Simulation summary

When Cl8MnNa3Tl3 (space group #166) is calculated with HSE06, the theoretical Eg^dir is 4.00 eV and the theoretical fundamental gap including spin–orbit effects is 3.63 eV.

We ran HSE06 on Br6CuRb2V (space group #164) and found that its theoretical Eg^dir is 1.51 eV.

When Au3K5O2Rb2 (space group #139) is calculated with r2SCAN, the theoretical Eg^dir is 0.86 eV and the theoretical fundamental gap including spin–orbit effects is 0.73 eV.

We ran r²SCAN+rVV10 on C19H16BrNO (space group P21) and found that its theoretical Eg^dir is 2.09 eV.

We ran HSE06 on Bi2ClInSe4 (space group #12) and found that its theoretical Eg^dir is 1.97 eV, its theoretical fundamental gap including spin–orbit effects is 1.47 eV and its theoretical minimum direct band gap with spin-orbit coupling is 1.68 eV.

When Ca4Al2(CO3)(OH)12·5H2O (space group P1) is calculated with HSE06, the theoretical Eg^dir is 6.52 eV and the theoretical fundamental gap including spin–orbit effects is 6.50 eV.

We ran r²SCAN+U on AlAs2Cu2GaO10 (space group #4) and found that its theoretical Eg^dir is 2.76 eV.

When C16H14CuN8 (space group #14) is calculated with HSE06, the theoretical Eg^dir is 3.36 eV.

We ran HSE06 on Ba2O12Ta3W (space group #166) and found that its theoretical Eg^dir is 1.77 eV.

When GeK2S5Ti (space group #36) is calculated with HSE06, the theoretical Eg^dir is 2.00 eV and the theoretical fundamental gap including spin–orbit effects is 2.00 eV.

We ran HSE06 on Ce2PuS6 (space group #71) and found that its theoretical Eg^dir is 1.41 eV.

When perovskite manganese(II) titanate is calculated with HSE06, the theoretical Eg^dir is 2.97 eV.